Simulation summary

* ZrNiGe2 (Pmc21, No. 26): DFT (PBEsol) lattice parameter a 3.045 Å, b 6.794 Å, length of lattice vector c 6.207 Å, crystal density 7.634 g/cc, mean nearest-neighbour distance 2.481 Å
* WMo (Cmmm), +2% biaxial strain in the (100) plane: DFT (PBEsol) lattice parameter a 3.101 Å, b 4.531 Å, length of lattice vector c 4.543 Å, crystal density 14.56 g/cc, mean nearest-neighbour distance 2.745 Å, shortest center-to-vertex distance in the W coordination polyhedron 2.745 Å
* ZnSiN2 (P3m1): DFT (PBE) lattice parameter a 3.070 Å, length of lattice vector c 5.266 Å, crystal density 4.693 g/cc, mean nearest-neighbour distance 1.791 Å
* K3LiO2 (Pn-3m, No. 224), at a pressure of 4 GPa: DFT (r2SCAN) lattice parameter a 5.953 Å, crystal density 2.459 g/cc, mean nearest-neighbour distance 2.578 Å, shortest center-to-vertex distance in the Li coordination polyhedron 2.578 Å, longest Li–X distance (X = first-shell neighbor) 2.578 Å, volumetric change -8.466 %
* ReMoO6 (P4/nmm, No. 129), -3% (001) biaxial strain: DFT (r2SCAN) lattice parameter a 5.131 Å, length of lattice vector c 8.125 Å, crystal density 5.871 g/cc, mean nearest-neighbour distance 1.774 Å, shortest center-to-vertex distance in the Re coordination polyhedron 1.711 Å, longest Re–X distance (X = first-shell neighbor) 2.287 Å
* Zn2SSe (P3m1, No. 156): DFT (PBEsol) lattice parameter a 3.886 Å, length of lattice vector c 19.08 Å, crystal density 4.826 g/cc, mean nearest-neighbour distance 2.358 Å, shortest center-to-vertex distance in the S coordination polyhedron 2.317 Å, longest S–X distance (X = first-shell neighbor) 2.358 Å
* In3GaSe3S (P3m1, No. 156), -1% (0001) biaxial strain: PBE+D3(BJ) lattice parameter a 3.881 Å, length of lattice vector c 16.50 Å, crystal density 5.269 g/cc, mean nearest-neighbour distance 2.574 Å, shortest center-to-vertex distance in the S coordination polyhedron 2.533 Å, longest S–X distance (X = first-shell neighbor) 2.533 Å
* Ga3P2Sb (P3m1, No. 156), -3% (0001) biaxial strain: DFT (r2SCAN) lattice parameter a 3.892 Å, length of lattice vector c 10.00 Å, crystal density 4.971 g/cc, mean nearest-neighbour distance 2.383 Å, shortest center-to-vertex distance in the Ga coordination polyhedron 2.338 Å, longest Ga–X distance (X = first-shell neighbor) 2.635 Å